First-principles data

crystal  space group  system  method  result
Mg₃Sc₄O₉  C2/m, monoclinic  -  GGA-PBEsol  cell volume per atom 10.6 Å^3/atom
AgZn2InS4  I-42m  (110) surface  r2SCAN meta-GGA  surface energy 0.49 J/m^2
Sr₃BeO₄  Pnma, orthorhombic  -  r2SCAN+rVV10  net magnetization 0.00 μB/atom
cubic HfV₂O₇(100) surface  Pa-3, cubic  -  r2SCAN meta-GGA  valence band maximum below the vacuum level 8.81 eV
In2Te  P-3m1  (0001) surface  r2SCAN+rVV10  electron work function 3.81 eV
Mg₂FeRu(P₂O₇)₂  P-1, triclinic  -  r2SCAN+D4  maximum local moment m_max 3.44 μB; volume magnetization μ_0M 0.00 T; lowest energy among non-FM spin configurations, referenced to FM -1 meV per magnetic atom
AlCl₂  Pnna, orthorhombic  -  r2SCAN+rVV10  E_form -1.37 eV per atom
CaPb₂MgTe₂O₁₂  P-3, trigonal  -  r2SCAN+rVV10  G-modulus 55 GPa; Young's modulus E 141 GPa
Hg₄TeSe₂S  I-42m, tetragonal  -  r2SCAN+rVV10  elongation ratio of the Wulff shape 1; flatness of the equilibrium crystal habit 1.23; area fraction of the dominant facet family in the Wulff shape 41 %; mean specific surface energy of the Wulff polyhedron 0.30 J/m^2; nanoparticle formation energy (size 5 nm) -0.127 eV per atom; sphericity Ψ of the equilibrium particle shape 0.93
LiMg₂₆Se₂₆At  F-43m, cubic  -  HSEsol  cell volume per atom 26.1 Å^3/atom
NiPt₂Si₆  P-3m1, trigonal  -  r2SCAN meta-GGA  E_form -0.38 eV per atom
Cs2Mg3S4  Ibam  -  r2SCAN+rVV10  E_form -1.64 eV per atom